Relaxed structures from a DFT study of interstitial F near the interface of Si4O5N2 on Si(001)

They can include metastable forms and reference structures, such as a clean host or a free molecule. Learned potentials proposed many of the starting structures, and made any amorphous part.

A periodic cell (FH6N22O54Si154, net moment 1 μB), relaxed in r2SCAN:
237
Lattice="11.5491 0 0 0 11.5491 0 -0.5436 -0.5228 28.8671" pbc="T T T"
O 10.954 7.249 0.122
O 0.401 11.33 0.31
O 3.315 11.329 0.361
Si 9.299 3.833 0.526
Si 10.303 11.411 0.494
Si 4.959 11.263 0.609
Si 2.209 3.502 0.67
O 5.446 6.007 0.695
Si 4.681 7.439 0.652
Si 5.211 3.231 0.797
Si 9.513 7.42 0.961
Si 2.363 7.489 0.965
Si 1.847 11.316 1.128
Si 9.572 1.783 1.806
O 5.546 8.076 1.891
Si 9.574 9.548 1.941
Si 1.824 5.479 2.041
Si 5.562 5.165 2.109
Si 5.526 1.442 2.173
Si 9.405 5.497 2.206
Si 1.825 1.787 2.262
Si 1.846 9.338 2.331
Si 5.542 9.663 2.306
Si 7.621 1.694 3.284
Si 11.348 1.835 3.426
Si 11.423 5.532 3.42
Si 7.642 9.625 3.385
Si 3.683 5.521 3.505
Si 7.463 5.553 3.47
Si 11.367 9.423 3.485
Si 3.708 1.708 3.629
Si 3.68 9.55 3.732
Si 7.524 7.59 4.714
Si 7.541 3.609 4.776
Si 11.373 7.475 4.805
Si 7.612 11.447 4.826
Si 11.378 11.411 4.777
Si 3.72 3.664 4.932
Si 11.393 3.686 4.868
Si 3.722 7.49 4.869
Si 3.653 11.424 5.054
Si 9.431 7.515 6.142
Si 5.667 3.647 6.228
Si 1.761 3.665 6.243
Si 9.449 3.672 6.194
Si 1.753 7.514 6.179
Si 5.66 7.536 6.184
Si 5.676 11.402 6.218
Si 9.5 11.412 6.202
Si 1.675 11.42 6.253
Si 1.726 9.456 7.533
Si 9.463 9.456 7.521
Si 5.64 1.741 7.599
Si 1.736 1.764 7.618
Si 9.48 1.762 7.586
Si 1.758 5.614 7.58
Si 5.659 5.609 7.557
Si 9.435 5.614 7.55
Si 5.631 9.463 7.554
Si 3.693 1.737 8.925
Si 7.553 1.739 8.948
Si 3.71 5.622 8.92
Si 11.369 5.622 8.934
Si 3.662 9.481 8.873
Si 7.551 9.473 8.915
Si 11.375 9.471 8.91
Si -0.166 1.761 8.972
Si 7.546 5.619 8.954
Si -0.159 -0.176 10.321
Si 3.668 -0.181 10.288
Si 7.535 -0.174 10.326
Si -0.164 3.684 10.299
Si 3.692 3.665 10.262
Si 7.53 3.668 10.276
Si -0.162 7.576 10.281
Si 3.669 7.585 10.26
Si 7.539 7.57 10.288
Si 9.445 3.636 11.62
Si 1.78 3.651 11.641
Si 5.606 3.676 11.631
Si 9.471 7.602 11.637
Si 5.59 7.654 11.617
Si 1.774 -0.179 11.697
Si 5.573 -0.168 11.666
Si 9.467 -0.164 11.688
Si 1.757 7.555 11.665
Si 9.486 5.606 12.845
Si 5.54 5.687 12.851
Si 5.566 1.752 13.021
Si 1.758 5.58 12.967
Si 1.75 1.75 13.067
Si 9.449 1.754 13.062
Si 1.81 9.459 13.09
Si 5.619 9.521 13.118
Si 9.453 9.492 13.085
Si 7.52 5.77 14.045
Si -0.212 5.431 14.258
Si 3.694 5.669 14.311
Si 7.482 1.72 14.388
Si 3.676 1.811 14.445
Si -0.148 9.421 14.41
Si -0.181 1.707 14.453
Si 3.717 9.465 14.537
Si 7.556 9.633 14.524
Si 7.323 3.854 15.288
Si -0.127 7.36 15.53
Si 7.527 7.552 15.584
Si -0.183 -0.236 15.824
Si 3.735 -0.095 15.832
Si 3.607 3.808 15.754
Si -0.267 3.611 15.852
Si 3.728 7.474 15.869
Si 7.615 -0.007 16.078
Si 9.053 3.857 16.759
Si 5.619 4.451 16.802
Si 9.481 7.092 16.776
Si 5.771 6.807 16.937
Si 1.681 6.883 16.934
Si 1.747 0.181 17.042
H 1.727 1.68 17.036
Si 1.703 4.371 17.086
Si 5.568 -0.023 17.344
N 9.265 5.436 17.397
Si 9.68 -0.035 17.494
O 8.287 2.768 17.798
O 1.368 7.873 18.213
O 5.345 10.123 18.226
O 6.03 3.968 18.351
N 9.761 7.637 18.416
O 10.233 1.121 18.549
N 5.632 1.356 18.466
O 6.26 7.007 18.491
O 9.475 10.233 18.467
Si 6.884 2.613 18.633
O 1.994 3.705 18.564
Si 9.671 6.005 18.939
Si 1.836 -0.045 19.382
O 11.109 5.431 19.425
Si 9.383 8.938 19.434
N 3.548 -0.095 19.646
O 3.402 8.675 19.573
Si 4.414 9.948 19.574
Si 1.791 8.386 19.684
Si 4.521 1.332 19.845
Si 7.107 7.079 19.876
N 1.034 1.492 19.963
N 7.788 8.675 20.014
Si 10.857 1.325 20.057
O 7.381 2.345 20.138
Si 1.911 3.045 20.055
N 8.435 5.918 20.094
N 1.169 9.998 20.053
N 3.465 2.533 20.618
O 1.329 7.104 20.652
O 7.54 -0.28 20.794
Si 0.407 5.711 20.793
O 10.366 9.034 20.774
O 5.406 9.71 20.826
O 10.598 -0.001 20.935
O 10.132 2.509 20.901
H 6.102 6.854 20.914
O 1.283 4.304 20.969
Si 7.012 9.762 21.072
Si -0.102 10.199 21.204
Si 7.033 1.199 21.26
N 5.354 1.173 21.391
Si 8.963 5.657 21.704
N 10.685 5.923 21.962
H 2.9 0.533 22.143
Si 3.869 1.632 22.145
O 8.595 4.166 22.209
Si 9.239 2.689 22.271
O 7.996 1.654 22.472
O 8.055 6.718 22.521
O 7.331 9.304 22.604
O 0.579 10.379 22.675
Si 7.221 7.847 23.311
O 5.632 7.479 23.352
O 10.164 2.482 23.569
H 1.071 4.703 23.626
Si 10.909 6.239 23.643
O 3.933 2.086 23.705
O 10.756 7.817 24.022
N 0.805 5.526 24.153
Si 1.022 10.908 24.183
H 7.063 4.4 24.308
O 3.241 8.147 24.324
O 9.618 5.582 24.394
O 2.486 0.013 24.453
O -0.006 0.528 24.597
Si 4.706 7.539 24.678
Si 10.463 1.665 24.931
N 7.83 7.768 24.909
Si 3.573 1.114 25.019
N 7.104 4.973 25.139
N 0.892 9.489 25.134
O 4.6 6.052 25.347
Si 8.376 6.102 25.29
Si 10.909 8.775 25.331
O 4.906 0.249 25.399
Si 2.191 8.465 25.539
O 9.79 9.928 25.459
O 9.17 0.934 25.582
Si 1.338 5.474 25.794
N 5.381 8.622 25.837
O 2.3 4.175 25.859
O 10.995 2.739 25.993
Si 7.063 8.842 26.036
N 7.265 10.56 26.028
Si 5.733 5.172 26.145
O 1.804 7 26.104
Si 8.886 11.033 26.241
O 3.161 1.965 26.311
Si 5.912 -0.075 26.634
O 10.908 7.901 26.688
O 2.937 9.267 26.726
N 5.098 3.721 26.777
N 0.027 5.228 26.926
N 8.894 6.155 26.908
Si 3.331 3.534 27.037
Si 4.46 9.066 27.196
O 6.475 1.302 27.282
Si -0.37 3.611 27.326
O 6.318 6.079 27.374
Si 10.497 6.484 27.372
O 7.499 8.397 27.547
O 9.227 -0.503 27.838
F 3.108 5.092 27.79
Si 6.056 2.771 27.869
Si 7.66 6.803 27.914
N 5.087 10.534 27.879
O 0.743 2.852 28.209
O 9.912 3.603 28.313
O 4.473 7.88 28.281
O 7.429 3.432 28.452
H 1.289 7.212 28.483
N 3.193 2.871 28.796

A periodic cell (FH6N22O54Si154, net moment 1 μB), relaxed in r2SCAN:
237
Lattice="11.5491 0 0 0 11.5491 0 -0.5436 -0.5228 28.8671" pbc="T T T"
O 11.14 7.339 0.215
O 0.34 11.376 0.245
O 3.213 11.392 0.245
Si 4.974 7.37 0.362
Si 10.254 11.46 0.501
Si 2.224 3.56 0.628
Si 9.34 3.843 0.572
Si 4.856 11.337 0.568
Si 5.247 3.418 0.832
O 6.112 6.443 1.002
Si 1.28 7.558 0.963
Si 9.494 7.477 1.061
Si 1.776 11.378 1.081
O 4.34 8.159 1.604
Si 9.524 1.794 1.825
Si 1.754 5.508 2
Si 9.43 9.616 1.953
Si 5.449 1.527 2.088
Si 1.799 1.843 2.211
Si 5.702 5.295 2.165
Si 9.411 5.504 2.239
Si 5.12 9.573 2.155
Si 1.581 9.443 2.345
Si 7.539 1.656 3.246
Si 7.343 9.446 3.21
Si 11.318 1.874 3.412
Si 3.685 5.652 3.407
Si 11.408 5.543 3.467
Si 3.661 1.746 3.598
Si 7.516 5.477 3.599
Si 11.17 9.522 3.563
Si 3.457 9.56 3.76
Si 7.458 7.551 4.738
Si 7.444 11.327 4.696
Si 11.265 -0.06 4.824
Si 7.518 3.508 4.827
Si 3.679 3.737 4.839
Si 11.301 7.518 4.817
Si 11.349 3.689 4.894
Si 3.625 7.518 4.884
Si 3.535 -0.077 5.032
Si 9.411 3.638 6.231
Si 1.744 3.696 6.221
Si 5.596 3.663 6.206
Si 1.673 7.534 6.205
Si 5.579 7.536 6.188
Si 9.369 7.518 6.164
Si 5.573 11.389 6.178
Si 9.338 11.393 6.154
Si 1.588 -0.098 6.269
Si 1.673 9.481 7.54
Si 5.57 9.468 7.544
Si 9.404 9.465 7.516
Si 5.566 1.739 7.562
Si 9.391 1.721 7.583
Si 1.69 1.797 7.613
Si 1.699 5.623 7.584
Si 5.595 5.607 7.552
Si 9.38 5.604 7.553
Si 3.642 1.737 8.922
Si 7.471 1.745 8.938
Si 3.654 5.625 8.922
Si 7.487 5.621 8.948
Si 11.315 5.614 8.936
Si 3.612 9.487 8.877
Si 7.494 9.482 8.906
Si 11.322 9.482 8.908
Si 11.322 1.751 8.954
Si -0.194 -0.172 10.325
Si 3.632 -0.178 10.292
Si 7.485 -0.169 10.323
Si 3.651 3.665 10.262
Si 7.477 3.67 10.273
Si 11.331 3.673 10.294
Si 3.628 7.587 10.262
Si 7.496 7.576 10.279
Si 11.346 7.579 10.274
Si 1.736 3.642 11.633
Si 9.397 3.636 11.617
Si 5.563 3.681 11.634
Si 9.432 7.603 11.626
Si 5.554 7.655 11.613
Si 1.742 -0.18 11.697
Si 5.537 -0.167 11.671
Si 9.426 -0.157 11.681
Si 1.719 7.554 11.658
Si 9.455 5.61 12.841
Si 5.515 5.692 12.852
Si 5.542 1.754 13.023
Si 1.732 5.577 12.959
Si 1.73 1.748 13.066
Si 9.42 1.755 13.059
Si 1.787 9.454 13.085
Si 5.595 9.518 13.117
Si 9.427 9.491 13.073
Si 7.494 5.773 14.049
Si -0.235 5.436 14.248
Si 3.673 5.67 14.312
Si -0.201 1.705 14.444
Si 7.462 1.724 14.39
Si 3.659 1.809 14.447
Si -0.17 9.418 14.398
Si 3.698 9.455 14.537
Si 7.54 9.622 14.52
Si 7.318 3.858 15.297
Si -0.134 7.363 15.527
Si 7.518 7.548 15.6
Si -0.188 -0.242 15.814
Si 3.735 -0.104 15.828
Si -0.272 3.612 15.836
Si 3.604 3.808 15.754
Si 3.725 7.47 15.88
Si 7.621 -0.018 16.062
Si 9.066 3.861 16.75
Si 5.616 4.446 16.812
Si 9.483 7.089 16.777
Si 1.676 6.885 16.931
Si 1.746 0.169 17.033
Si 5.774 6.797 16.961
H 1.72 1.667 17.056
Si 1.694 4.377 17.065
Si 5.589 -0.044 17.318
N 9.288 5.431 17.415
Si 9.686 -0.044 17.482
O 8.312 2.763 17.793
O 1.372 7.86 18.233
O 5.38 10.111 18.227
N 5.666 1.34 18.444
O 6.041 3.953 18.36
N 9.786 7.635 18.422
O 10.255 1.109 18.542
O 6.285 6.977 18.521
O 9.486 10.237 18.481
Si 6.91 2.603 18.616
O 1.98 3.714 18.552
Si 9.716 6.005 18.944
Si 1.861 -0.056 19.368
Si 9.406 8.935 19.434
O 11.149 5.441 19.456
N 3.576 -0.105 19.634
O 3.432 8.667 19.572
Si 4.445 9.939 19.566
Si 1.822 8.378 19.689
Si 4.556 1.319 19.802
Si 7.151 7.06 19.89
Si 10.887 1.318 20.038
N 1.063 1.486 19.959
Si 1.935 3.039 20.027
N 7.817 8.662 20.027
O 7.411 2.333 20.125
N 8.501 5.919 20.125
N 1.205 9.991 20.078
N 3.501 2.534 20.569
O 1.383 7.099 20.678
O 7.572 -0.293 20.815
Si 0.471 5.703 20.806
O 10.388 9.033 20.783
O 5.43 9.703 20.831
O 10.634 0.004 20.944
O 10.16 2.51 20.875
O 1.339 4.293 20.978
H 6.171 6.828 20.952
Si 7.036 9.75 21.074
Si 7.062 1.194 21.247
Si -0.08 10.197 21.205
N 5.381 1.166 21.363
Si 9.047 5.649 21.722
N 10.777 5.896 22.019
H 2.904 0.557 22.105
Si 3.891 1.64 22.076
O 8.669 4.164 22.241
Si 9.285 2.674 22.25
O 8.025 1.661 22.463
O 8.151 6.7 22.565
O 7.36 9.286 22.612
O 0.565 10.365 22.707
Si 7.288 7.828 23.312
O 5.702 7.432 23.366
O 10.243 2.44 23.526
O 3.957 2.095 23.646
H 1.203 4.635 23.706
Si 11.016 6.182 23.699
O 10.897 7.758 24.117
Si 1.077 10.904 24.179
H 7.191 4.385 24.345
N 0.903 5.432 24.254
O 2.589 -0.063 24.383
O 3.3 8.136 24.355
O 9.717 5.553 24.46
O 0.135 0.58 24.65
Si 4.782 7.556 24.686
Si 3.649 1.063 24.906
Si 10.542 1.684 24.916
N 7.912 7.766 24.914
N 7.194 4.976 25.165
N 0.974 9.515 25.181
O 5.009 0.305 25.35
Si 8.466 6.112 25.317
O 4.68 6.087 25.406
Si 10.996 8.787 25.376
O 9.863 9.933 25.477
O 9.258 0.939 25.558
Si 2.267 8.482 25.574
N 5.467 8.691 25.78
Si 1.406 5.507 25.898
O 11.002 2.821 25.958
Si 7.15 8.873 26.009
N 7.326 10.593 26.005
O 1.82 7.04 26.147
O 3.139 1.924 26.177
Si 5.817 5.173 26.153
Si 8.947 11.056 26.237
O 2.526 4.413 26.267
Si 5.981 -0.026 26.622
N 5.154 3.728 26.797
O 10.973 7.957 26.769
O 3.04 9.176 26.806
Si 3.462 3.308 27
N 0.089 5.245 26.999
N 8.988 6.178 26.954
Si 4.6 9.139 27.172
O 6.529 1.352 27.274
Si -0.343 3.606 27.345
O 6.422 6.054 27.397
Si 10.58 6.519 27.389
O 7.583 8.415 27.517
O 9.192 -0.451 27.836
N 5.092 10.64 27.844
Si 6.137 2.798 27.927
Si 7.748 6.838 27.939
O 0.807 2.805 28.131
O 4.914 8.004 28.268
O 7.522 3.475 28.417
O 9.992 3.623 28.384
F 3.369 5.94 28.492
H 1.397 7.303 28.542
N 3.24 3.082 28.727

A periodic cell (FH6N22O54Si154, net moment 1 μB), relaxed in r2SCAN:
237
Lattice="11.5491 0 0 0 11.5491 0 -0.5436 -0.5228 28.8671" pbc="T T T"
O 10.931 7.194 0.106
Si 2.325 4.353 0.332
O 0.415 11.377 0.317
O 3.302 11.352 0.345
Si 9.295 3.806 0.497
Si 10.319 11.415 0.51
O 5.112 6.051 0.636
Si 4.946 11.26 0.628
Si 4.562 7.573 0.707
Si 5.119 3.268 0.779
Si 9.506 7.419 0.967
Si 1.854 11.451 1.142
Si 2.272 7.731 1.151
Si 9.565 1.789 1.807
O 5.574 8.09 1.88
Si 9.591 9.558 1.946
Si 5.463 5.213 2.034
Si 5.468 1.475 2.133
Si 9.417 5.486 2.182
Si 1.813 1.883 2.32
Si 1.824 5.66 2.253
Si 5.556 9.688 2.3
Si 1.839 9.563 2.49
Si 7.578 1.734 3.254
Si 11.327 1.872 3.447
Si 7.418 5.585 3.385
Si 7.65 9.656 3.382
Si 11.37 5.563 3.496
Si 3.728 5.596 3.603
Si 11.335 9.49 3.553
Si 3.7 1.757 3.654
Si 3.736 9.624 3.794
Si 7.506 3.655 4.739
Si 7.518 7.604 4.687
Si 7.596 -0.056 4.813
Si 11.344 -0.082 4.829
Si 11.357 7.524 4.845
Si 11.365 3.702 4.909
Si 3.734 7.562 4.925
Si 3.719 3.698 4.967
Si 3.667 -0.058 5.106
Si 5.69 -0.098 6.248
Si 9.461 -0.085 6.227
Si 5.669 3.684 6.245
Si 9.403 3.71 6.197
Si 9.405 7.549 6.154
Si 1.748 7.55 6.206
Si 5.682 7.579 6.207
Si 1.67 -0.094 6.272
Si 1.75 3.693 6.264
Si 9.439 9.492 7.53
Si 1.728 1.793 7.638
Si 5.652 1.783 7.624
Si 9.449 1.808 7.605
Si 1.752 5.643 7.596
Si 5.664 5.644 7.57
Si 9.419 5.646 7.56
Si 1.714 9.491 7.551
Si 5.641 9.502 7.571
Si 3.691 1.763 8.934
Si 3.708 5.646 8.927
Si 11.358 5.645 8.939
Si 3.66 9.506 8.878
Si 7.547 9.507 8.941
Si 11.359 9.499 8.915
Si 7.545 1.775 8.984
Si 11.367 1.792 8.979
Si 7.54 5.647 8.973
Si -0.172 -0.151 10.326
Si 3.667 -0.16 10.293
Si 7.532 -0.147 10.349
Si -0.171 3.71 10.308
Si 3.692 3.688 10.27
Si 7.528 3.701 10.301
Si -0.171 7.6 10.284
Si 3.667 7.609 10.264
Si 7.536 7.597 10.302
Si 1.777 3.668 11.643
Si 5.6 3.697 11.643
Si 9.444 3.658 11.634
Si 9.469 7.619 11.644
Si 5.585 7.672 11.624
Si 1.77 -0.163 11.694
Si 5.566 -0.152 11.676
Si 9.464 -0.144 11.702
Si 1.752 7.571 11.663
Si 9.484 5.626 12.854
Si 5.538 5.705 12.858
Si 5.565 1.767 13.025
Si 1.759 5.596 12.968
Si 1.75 1.764 13.065
Si 9.448 1.773 13.068
Si 1.806 9.472 13.088
Si 5.617 9.533 13.124
Si 9.454 9.505 13.09
Si 7.517 5.783 14.05
Si -0.21 5.443 14.254
Si 3.695 5.679 14.315
Si -0.179 1.716 14.448
Si 7.481 1.729 14.387
Si 3.677 1.819 14.443
Si -0.148 9.429 14.411
Si 3.713 9.467 14.535
Si 7.558 9.634 14.524
Si 7.325 3.863 15.287
Si -0.125 7.368 15.529
Si 7.525 7.558 15.595
Si -0.185 -0.227 15.82
Si 3.737 -0.093 15.821
Si -0.261 3.618 15.841
Si 3.613 3.812 15.753
Si 3.731 7.479 15.875
Si 7.624 -0.007 16.065
Si 9.065 3.857 16.745
Si 5.624 4.449 16.805
Si 9.483 7.085 16.77
Si 5.773 6.803 16.946
Si 1.684 6.876 16.923
Si 1.749 0.187 17.026
H 1.733 1.686 17.039
Si 1.704 4.372 17.07
Si 5.582 -0.037 17.314
N 9.274 5.429 17.399
Si 9.678 -0.036 17.491
O 8.306 2.76 17.782
O 1.366 7.845 18.217
O 5.365 10.111 18.208
N 5.652 1.348 18.432
O 6.046 3.958 18.352
N 9.764 7.627 18.41
O 6.261 6.983 18.506
O 9.466 10.227 18.46
O 10.233 1.108 18.563
Si 6.905 2.601 18.613
O 1.985 3.707 18.553
Si 9.684 5.998 18.937
Si 1.843 -0.055 19.356
O 11.12 5.427 19.434
Si 9.377 8.926 19.417
Si 4.425 9.936 19.548
N 3.559 -0.106 19.611
O 3.414 8.661 19.555
Si 1.805 8.369 19.674
Si 4.54 1.319 19.793
Si 7.119 7.057 19.882
N 1.044 1.481 19.957
Si 1.918 3.034 20.033
N 7.79 8.657 20.011
N 1.18 9.983 20.027
Si 10.869 1.308 20.063
O 7.408 2.316 20.116
N 8.459 5.908 20.107
N 3.481 2.52 20.576
O 1.344 7.094 20.66
O 7.561 -0.306 20.802
Si 0.426 5.697 20.795
O 10.367 9.008 20.75
O 5.407 9.703 20.811
O 10.622 -0.021 20.944
O 10.153 2.486 20.925
H 6.124 6.831 20.929
O 1.31 4.293 20.968
Si 7.012 9.741 21.065
Si 7.05 1.179 21.24
Si -0.096 10.162 21.169
N 5.368 1.15 21.343
Si 8.986 5.636 21.714
N 10.717 5.878 21.989
H 2.891 0.507 22.072
Si 3.876 1.593 22.071
O 8.612 4.146 22.221
Si 9.252 2.667 22.287
O 7.998 1.64 22.467
O 8.069 6.689 22.54
O 7.31 9.272 22.6
O 0.58 10.269 22.645
Si 7.213 7.817 23.31
O 5.624 7.436 23.364
O 3.951 2 23.648
O 10.166 2.461 23.598
H 1.283 4.804 23.594
Si 10.934 6.17 23.674
O 10.76 7.752 24.038
Si 1.032 10.813 24.128
N 0.847 5.473 24.214
O 2.54 -0.149 24.34
H 7.049 4.381 24.301
O 3.215 8.072 24.346
O 9.627 5.536 24.421
O 0.054 0.483 24.516
Si 4.699 7.509 24.691
Si 3.607 0.953 24.889
Si 10.533 1.611 24.922
N 7.82 7.747 24.91
N 7.094 4.95 25.135
N 0.88 9.437 25.127
Si 8.366 6.081 25.286
Si 10.895 8.735 25.326
O 4.955 0.202 25.376
O 4.591 6.021 25.369
O 9.789 9.901 25.433
O 9.245 0.901 25.605
Si 2.18 8.435 25.564
N 5.368 8.612 25.831
Si 1.329 5.473 25.87
O -0.369 2.626 25.991
Si 7.052 8.82 26.038
N 7.286 10.538 26.041
O 3.075 1.819 26.143
O 2.429 4.295 26.13
Si 5.727 5.132 26.145
O 1.805 6.989 26.203
Si 8.914 11.002 26.251
Si 5.938 -0.1 26.65
N 5.096 3.646 26.731
O 10.875 7.888 26.698
O 2.933 9.31 26.688
N -0.09 5.2 26.832
Si 3.408 3.232 26.894
N 8.841 6.145 26.912
Si 4.443 9.083 27.188
O 6.486 1.292 27.288
Si -0.455 3.586 27.279
O 6.279 5.999 27.417
Si 10.443 6.469 27.357
O 7.436 8.359 27.555
O 9.244 10.998 27.844
Si 6.037 2.736 27.916
Si 7.613 6.771 27.936
N 5.08 10.539 27.877
O 9.709 3.446 28.066
O 4.395 7.886 28.256
O 0.603 3.08 28.389
F 2.048 5.246 28.403
N 3.163 2.995 28.635
O 7.329 3.454 28.574
H 1.127 7.489 28.705

A periodic cell (FH6N22O54Si154, net moment 1 μB), relaxed in r2SCAN:
237
Lattice="11.5491 0 0 0 11.5491 0 -0.5436 -0.5228 28.8671" pbc="T T T"
O 10.889 7.26 0.155
O 3.292 11.344 0.291
O 0.384 11.37 0.29
Si 4.387 7.47 0.39
Si 9.245 3.838 0.543
Si 4.939 11.39 0.544
Si 10.287 11.424 0.487
Si 5.23 3.253 0.639
Si 2.215 3.572 0.635
Si 9.452 7.445 1
Si 2.18 7.649 1.011
Si 1.84 11.383 1.102
O 5.813 4.616 1.315
O 5.525 7.152 1.514
Si 9.544 1.798 1.799
Si 9.554 9.576 1.95
Si 1.813 5.552 2.01
Si 5.46 1.545 2.114
Si 1.836 1.855 2.221
Si 9.355 5.519 2.232
Si 5.541 9.92 2.288
Si 5.626 5.775 2.42
Si 1.799 9.466 2.381
Si 7.57 1.733 3.254
Si 7.597 9.598 3.349
Si 11.345 1.874 3.396
Si 11.405 5.565 3.412
Si 11.327 9.478 3.523
Si 3.684 1.73 3.626
Si 3.611 5.585 3.58
Si 7.554 5.675 3.681
Si 3.722 9.505 3.669
Si 11.358 -0.079 4.784
Si 7.524 3.623 4.801
Si 11.364 7.513 4.813
Si 7.575 7.687 4.846
Si 7.571 11.459 4.777
Si 3.699 3.679 4.934
Si 11.382 3.713 4.855
Si 3.687 7.527 4.923
Si 3.659 11.404 4.998
Si 1.686 -0.108 6.227
Si 9.466 -0.089 6.183
Si 1.745 3.691 6.244
Si 5.644 3.676 6.239
Si 9.443 3.698 6.2
Si 1.725 7.563 6.216
Si 5.645 7.575 6.223
Si 9.475 7.589 6.223
Si 5.658 11.422 6.199
Si 1.731 1.78 7.606
Si 5.625 1.757 7.592
Si 9.467 1.791 7.59
Si 1.746 5.639 7.586
Si 5.651 5.634 7.572
Si 9.434 5.642 7.565
Si 1.706 9.507 7.55
Si 5.618 9.505 7.572
Si 9.477 9.533 7.558
Si 3.682 1.757 8.924
Si 7.537 1.764 8.947
Si 3.697 5.643 8.927
Si 11.364 5.641 8.947
Si 3.648 9.514 8.883
Si 7.545 9.508 8.924
Si 11.377 9.524 8.945
Si -0.169 1.778 8.969
Si 7.54 5.641 8.963
Si 3.658 -0.154 10.298
Si -0.16 -0.137 10.35
Si 7.526 -0.146 10.334
Si -0.167 3.699 10.303
Si 3.686 3.683 10.264
Si 7.522 3.687 10.281
Si -0.167 7.603 10.285
Si 3.66 7.61 10.261
Si 7.535 7.596 10.288
Si 1.776 3.665 11.645
Si 5.598 3.694 11.634
Si 9.439 3.65 11.62
Si 9.465 7.619 11.636
Si 5.583 7.673 11.615
Si 1.774 -0.154 11.714
Si 5.565 -0.148 11.672
Si 9.457 -0.14 11.698
Si 1.751 7.572 11.666
Si 9.479 5.622 12.843
Si 5.535 5.706 12.851
Si 5.561 1.769 13.026
Si 1.756 5.596 12.968
Si 1.751 1.77 13.079
Si 9.442 1.774 13.067
Si 1.806 9.472 13.093
Si 5.614 9.534 13.118
Si 9.448 9.505 13.083
Si 7.514 5.783 14.044
Si -0.216 5.446 14.251
Si 3.693 5.682 14.315
Si -0.185 1.718 14.45
Si 7.477 1.734 14.389
Si -0.154 9.429 14.406
Si 3.676 1.823 14.452
Si 3.713 9.468 14.537
Si 7.554 9.634 14.52
Si 7.32 3.867 15.29
Si -0.131 7.371 15.53
Si 7.521 7.557 15.592
Si -0.19 -0.229 15.817
Si 3.732 -0.094 15.827
Si -0.27 3.623 15.839
Si 3.608 3.818 15.758
Si 3.727 7.482 15.879
Si 7.617 -0.008 16.062
Si 9.06 3.864 16.749
Si 5.619 4.453 16.808
Si 9.478 7.09 16.774
Si 5.771 6.806 16.949
Si 1.676 6.888 16.933
Si 1.741 0.178 17.033
H 1.727 1.677 17.049
Si 1.693 4.382 17.067
Si 5.577 -0.04 17.317
N 9.275 5.435 17.408
Si 9.672 -0.036 17.481
O 8.299 2.766 17.783
O 1.357 7.853 18.233
O 5.36 10.112 18.219
N 5.647 1.349 18.431
O 6.039 3.96 18.355
N 9.76 7.636 18.415
O 10.232 1.121 18.537
O 6.264 6.983 18.509
O 9.46 10.237 18.464
Si 6.898 2.604 18.612
O 1.965 3.715 18.551
Si 9.686 6.008 18.944
Si 1.834 -0.054 19.368
Si 9.37 8.937 19.422
O 11.119 5.441 19.451
N 3.552 -0.103 19.615
O 3.403 8.668 19.568
Si 4.418 9.939 19.558
Si 1.794 8.376 19.693
Si 4.532 1.323 19.789
Si 7.12 7.061 19.885
Si 10.856 1.323 20.041
N 1.034 1.487 19.956
Si 1.908 3.04 20.028
N 7.783 8.663 20.014
O 7.401 2.318 20.115
N 8.464 5.917 20.116
N 1.174 9.991 20.064
N 3.472 2.529 20.56
O 1.339 7.1 20.68
O 7.545 -0.303 20.809
Si 0.426 5.7 20.813
O 10.354 9.023 20.762
O 5.399 9.703 20.822
O 10.59 -0.006 20.914
O 10.137 2.503 20.898
H 6.126 6.832 20.935
O 1.307 4.293 20.973
Si 7.004 9.743 21.073
Si 7.038 1.184 21.24
Si -0.122 10.19 21.184
N 5.357 1.165 21.345
Si 8.99 5.638 21.722
N 10.722 5.868 22.015
H 2.888 0.52 22.069
Si 3.86 1.617 22.06
O 8.607 4.15 22.225
Si 9.245 2.67 22.268
O 7.992 1.646 22.462
O 8.075 6.687 22.551
O 7.314 9.27 22.605
O 0.505 10.355 22.68
Si 7.217 7.815 23.315
O 5.626 7.445 23.369
O 3.901 2.062 23.627
O 10.177 2.45 23.562
H 1.2 4.702 23.716
Si 10.934 6.162 23.701
O 10.781 7.746 24.055
Si 0.991 10.875 24.163
O 2.505 -0.098 24.337
H 7.028 4.394 24.339
N 0.833 5.46 24.277
O 3.215 8.109 24.33
O 9.628 5.532 24.454
O 0.06 0.557 24.635
Si 4.691 7.53 24.687
Si 3.575 1.01 24.868
Si 10.479 1.664 24.94
N 7.823 7.738 24.916
N 0.869 9.47 25.132
N 7.083 4.965 25.171
O 4.93 0.227 25.284
Si 8.367 6.08 25.315
Si 10.896 8.74 25.337
O 4.579 6.051 25.374
O 9.793 9.908 25.423
Si 2.182 8.481 25.545
O 9.197 0.906 25.571
N 5.362 8.625 25.835
Si 1.327 5.518 25.929
O 10.96 2.771 26.002
Si 7.052 8.813 26.029
N 7.28 10.52 25.97
O 3.06 1.872 26.134
Si 5.703 5.161 26.165
O 1.808 7.042 26.197
Si 8.896 11.005 26.221
O 2.418 4.371 26.262
Si 5.948 -0.076 26.525
N 5.082 3.657 26.701
O 10.863 7.891 26.708
O 2.935 9.338 26.68
Si 3.389 3.263 26.944
N 8.841 6.142 26.944
O 6.589 1.31 27.05
N -0.006 5.244 26.996
Si 4.453 9.174 27.169
Si -0.413 3.613 27.363
Si 10.437 6.49 27.417
O 6.249 6.018 27.458
O 7.441 8.371 27.548
Si 6.105 2.688 27.757
N 5.076 10.655 27.799
O 9.206 11.006 27.82
Si 7.599 6.785 27.956
O 0.708 2.828 28.208
F 3.706 5.692 28.275
O 7.434 3.389 28.375
O 9.895 3.64 28.371
O 4.477 8.128 28.385
H 1.097 7.341 28.526
N 3.189 2.986 28.671
